Calculated properties

tetragonal (P4mm) PbZr0.5Ti0.5O3(001) sandwiched between short-circuited Pt(001) electrodes, 17 cation planes thick, ending in (Zr,Ti)O2, ordered alloy, fcc Pt strained to fit the film, abrupt single-domain model | RPBE on r2SCAN+rVV10 geometries (remark: the same calculation in r2SCAN+rVV10 missed its lab check; includes any change in the interface's bonding) | change in the interfacial barrier EC − EF on ferroelectric switching (P away from minus toward the electrode): 0.41 eV
amorphous Al2O3 on β-Ga2O3(-201), O atom (bonded to 3 Ga at 1.83 to 1.95 Å; 2.9 Å from the defect's centre; 3.5 Å into the β-Ga2O3 from the interface) at an O vacancy with added H (charge +1; 1.0 Å into the β-Ga2O3 from the interface) in a stack | PBEsol ΔSCF on HSE06 geometries (remark: atoms' shifts narrowly missed their lab check; one small model of the interface; the glass has partly ordered) | O 1s binding energy shift with respect to the same atom without the defect: 0.35 eV | ΔEB^initial(O 1s) vs. the same atom without the defect: 0.36 eV | O 1s chemical shift due to final-state effects, relative to the same atom in the defect-free system: -0.01 eV
monoclinic P21/c Hf0.5Zr0.5O2 doped with 6.25% Ti on the cation sites, lattice-matched to the polar phase's (001) plane under -1% biaxial strain, own minimum-energy orientation, cation disorder from a single Hf15Zr15Ti2O64 SQS | r2SCAN meta-GGA (remark: not checked against measurements) | min(apc, bpc, cpc): 4.980 Å | intermediate pseudocubic lattice constant: 5.212 Å | longest cell edge in the pseudocubic setting: 5.312 Å
(100)-oriented 180° domain wall in tetragonal KNbO3, -3% epitaxial strain, polar axis along the film normal | r2SCAN meta-GGA (remark: not checked against measurements; the path didn't fully converge) | Peierls energy barrier for one-step translation of the whole domain wall: 574.0 mJ/m²
amorphous SiO2 with a surface F density of 4.1 nm⁻², Mo(CO)6 adsorbed, lateral cell area 1.45 nm², under 10 Pa of gas | transition-state theory on rev-vdW-DF2//r2SCAN+rVV10 (remark: not checked against measurements; one patch of a glass that a learned potential made; the slab has a lower form) | log10 of the equilibrium fractional coverage of the molecular (non-dissociated) precursor state at 250 °C, ignoring its reactions: -9.2
ZnO (space group P63mc), WZ, (11-20)[0001] shear loading, other σij = 0 | r2SCAN meta-GGA | E_strain at shear strain γ = 1.4%: 0.3 meV atom⁻¹ | E_strain at shear strain γ = 3.5%: 1.8 meV atom⁻¹ | E_strain at shear strain γ = 7%: 7.0 meV atom⁻¹ | E_strain at shear strain γ = 10.5%: 15.6 meV atom⁻¹ | E_strain at shear strain γ = 14%: 27.7 meV atom⁻¹ | E_strain at shear strain γ = 17.5%: 43.2 meV atom⁻¹
Cl-covered Si(100)-p(2×1) with all dimers doubly occupied (one Cl per dimer Si), surface Si atom (bonded to Cl and 2 Si, and to C of the adsorbate; 1.8 Å below the adsorbate-free surface's top heavy atom) beside reacted butanal (inserted into a surface Si-Si bond), adsorbate coverage of 0.85 per nm² | r2SCAN+rVV10 (remark: other products may be lower) | Si–Cl bond length: 2.05 Å | lower end of the Si–Si bond-length range: 2.33 Å | longest Si-Si bond distance: 2.37 Å | Si–C bond length to the adsorbate: 1.89 Å
formation of MoOBr* and Br* from MoOBr2* on the Mo/N-terminated β-Mo2N(001) slab | rev-vdW-DF2 | length of the breaking Mo-Br bond in the transition state: 3.22 Å | transition-state imaginary-mode wavenumber with immobile slab atoms, sign dropped: 70 1/cm | q_Bader(ads) at the TS: -1.02 e | ΔZPE‡ (forward): -0.01 eV
third transition state in the aqueous cleavage of the Al-O bond of Al(OH)2(H2O)-OSi(OH)3 (a cluster model of a silicate of Al) by HF2⁻, 3 further explicit waters, etchant at 1 mol/L, a path on which the metal first binds the new group; at this point: 3 H transfers | B3LYP-D4/C-PCM | internuclear distance of the scissile Al–O bond to the leaving group: 1.893 Å | magnitude of the imaginary frequency ν‡: 488 1/cm
clean α-Al2O3(0001) surface, surface Al atom (bonded to 3 O, and to F of the adsorbate; 0.6 Å above the adsorbate-free surface's top heavy atom) beside intact adsorbed MoF6, adsorbate coverage of 0.73 per nm² | r2SCAN on r2SCAN+rVV10 geometries (remark: partly dissociated, with a bond stretched by over 18%; at best metastable, as a reacted form is lower; a bond of the surface opens) | ground-state q_Bader(Al): 2.49 e | Bader charge on core-ionised Al, counting the hole's positive charge: 2.98 e
cyclo[CH2CH2CH2CHCH] adsorbed on Cu(111) | optB88-vdW//rev-vdW-DF2 (remark: the same calculation in rev-vdW-DF2 missed its lab check on binding energies) | ΔG_ads (harmonic approximation, 200 °C, 10 Pa): 0.57 eV | ΔG_ads (harmonic approximation, 300 °C, 10 Pa): 0.82 eV | ΔG_ads (harmonic approximation, 400 °C, 10 Pa): 1.06 eV
surface reaction CCHCHCC_ads → CHCHC_ads + C2_ads over Ru(10-15) | r2SCAN+rVV10//rev-vdW-DF2 (remark: the same calculation in rev-vdW-DF2 missed its lab check) | activation barrier relative to the adsorbed reactant: 0.95 eV